Calculated properties

[GGA-PBEsol] (10-10) MoRe surface [R-3m, rhombohedral], 5.6 Å film (remark: doubtful: it includes the strain energy of another functional's geometry): surface energy = 3.38 J/m2
[r²SCAN] (100) AlGeNa surface [P4/nmm, tetragonal], 10.5 Å film (remark: doubtful: it includes the strain energy of another functional's geometry): surface energy = 0.66 J/m2
[GGA-PBEsol] CsCl-type LaHg [Pm-3m], (110) surface, 13.8 Å film (remark: doubtful: it includes the strain energy of another functional's geometry): surface energy = 0.79 J/m2
[r²SCAN+rVV10] NiZnSn8 [C222], (100) surface, 12.9 Å film (remark: doubtful: it includes the strain energy of another functional's geometry): surface energy = 0.72 J/m2
[PET-OMat-S (machine-learned potential)] (110) Ge2Si2TiW surface [F222, orthorhombic], 4.1 Å film: surface energy = 1.23 J/m2
[GGA-PBEsol] Ga5P2As3 [Cm], (010) surface, 7.9 Å film: surface energy = 0.74 J/m2
[PET-OMat-S (machine-learned potential)] (010) Al4NbTi surface [Amm2, orthorhombic], 3.9 Å film: surface energy = 1.83 J/m2
[WC] (11-20) CdSnTe2 surface [R-3m, rhombohedral], 8.7 Å film (remark: doubtful: it includes the strain energy of another functional's geometry): surface energy = 0.39 J/m2
[AM05] (11-20) L11 CuPt surface [R-3m, rhombohedral], 9.6 Å film (remark: doubtful: it includes the strain energy of another functional's geometry): surface energy = 2.17 J/m2
[GGA-PBEsol] (11-20) CSi surface [P3m1, trigonal], 6.2 Å film: surface energy = 2.69 J/m2; vs expt.: CSi (hexagonal, P63mc): mean surface energy 3 J/m²
[DFT-LDA] rock-salt ScN [Fm-3m], (001) surface, 15.8 Å film: surface energy = 1.51 J/m2
[GGA-PBE] (010) Cd2HgS2Se surface [Cm, monoclinic], 6.2 Å film (remark: doubtful: it includes the strain energy of another functional's geometry): surface energy = 0.34 J/m2
[MACE-MPA-0+D3(BJ) (machine-learned potential)] orthorhombic LaScO3 [Pnma], (001) surface, 8.5 Å film: surface energy = 1.47 J/m2
[GGA-PBEsol] (001) B20 MnSi surface, 4.5 Å film: surface energy = 2.42 J/m2
[PET-OMat-S (machine-learned potential)] Ag2BrI [C2/m], (100) surface, 12.8 Å film (remark: doubtful: the cells may differ in a second way, such as a distortion that only some of them made, so their differences needn't come from the stated change): surface energy = 0.00 J/m2
[revPBE] B2NP [R3m], (11-20) surface, 8.7 Å film (remark: doubtful: it includes the strain energy of another functional's geometry): surface energy = 0.31 J/m2
[r²SCAN+rVV10] (11-20) delafossite CuO2Y surface [R-3m, rhombohedral], 7.0 Å film (remark: doubtful: it includes the strain energy of another functional's geometry): surface energy = 1.25 J/m2
[MACE-MPA-0 (machine-learned potential)] (001) MnO4W surface [P2/c, monoclinic], 5.0 Å film: surface energy = 0.85 J/m2
[PET-MAD-S 1.6 (machine-learned potential)] (001) CN4Ti4V surface [Immm, orthorhombic], 14.9 Å film: surface energy = 3.02 J/m2
[DFT-LDA] α-LiGaO2 [R-3m], (11-20) surface, 4.3 Å film: surface energy = 1.98 J/m2
[GGA-PBE] IrPtAl2 [P4/mmm], (110) surface, 8.2 Å film: surface energy = 1.82 J/m2
[GGA-PBE] (11-20) PtSeTe surface [P3m1, trigonal], 3.9 Å film: surface energy = 0.47 J/m2
[SevenNet-l3i5 (machine-learned potential)] CdGePAs [R3m], (11-20) surface, 4.1 Å film: surface energy = 0.34 J/m2
[MACE-MPA-0+D3(BJ) (machine-learned potential)] (100) ferroelectric orthorhombic HfO2 surface, 10.4 Å film: surface energy = 1.51 J/m2
[GGA-PBEsol] (010) CN2NbTa2 surface [Amm2, orthorhombic], 4.6 Å film (remark: doubtful: it includes the strain energy of another functional's geometry): surface energy = 3.61 J/m2
[GGA-PBEsol] (11-20) ordered Hf0.5Zr0.5 surface [P-6m2, hexagonal], 6.3 Å film: surface energy = 1.94 J/m2
[DFT-LDA] (11-20) wurtzite CdTe surface [P6_3mc, hexagonal], 13.8 Å film (remark: doubtful: it includes the strain energy of another functional's geometry): surface energy = 0.31 J/m2
[GGA-PBE] (11-20) N2TaW surface [P-6m2, hexagonal], 7.3 Å film: surface energy = 2.12 J/m2
[PBEsol+D3(BJ)] (11-20) BGaSb2 surface [R3m, rhombohedral], 8.0 Å film (remark: doubtful: it includes the strain energy of another functional's geometry): surface energy = 0.84 J/m2
[GGA-PBEsol] HfZrO4 [P21], (100) surface, 15.1 Å film: surface energy = 1.71 J/m2
[GGA-PBEsol] NiSi2 [Fm-3m], (110) surface, 9.5 Å film: surface energy = 1.37 J/m2
[GGA-PBEsol] ZrPtSi2 [Pmc21], (010) surface, 20.8 Å film: surface energy = 2.53 J/m2